Simulation summary

diaspore (HAlO2) (Pnma), (010) surface, 7.1 Å film / PBEsol / distance between the film's outermost nuclei: 6.206 Å / shortest distance between two atoms: 1.018 Å
B1 lithium chloride(001), 10.1 Å thick film / PBEsol / distance between the film's outermost nuclei: 7.747 Å
α-HGaO<sub>2</sub>(010) (Pnma, #62), 7.4 Å thick film / PBEsol / distance between the film's outermost nuclei: 6.378 Å / shortest distance between two atoms: 1.028 Å
Ti<sub>2</sub>Pt<sub>2</sub>AlAs(100) (Pmn2<sub>1</sub>, #31), 5.8 Å thick film / PBEsol (remark: doubtful: the cells may differ in a second way, such as a distortion that only some of them made, so their differences needn't come from the stated change) / distance between the film's outermost nuclei: 5.049 Å
trigonal tellurium(0001), 9.9 Å thick film / PBEsol / distance between the film's outermost nuclei: 7.296 Å
ordered LiTa<sub>0.5</sub>Nb<sub>0.5</sub>O<sub>3</sub>(11-20) (R-3, #148), 10.4 Å thick film / PBE / distance between the film's outermost nuclei: 10.15 Å / shortest distance between two atoms: 1.776 Å
monoclinic caustic soda(010), 8.4 Å thick film / PBEsol / distance between the film's outermost nuclei: 7.895 Å / shortest distance between two atoms: 0.980 Å
CuGaS2 (P3m1), (11-20) surface, 3.7 Å film / PBEsol / distance between the film's outermost nuclei: 2.564 Å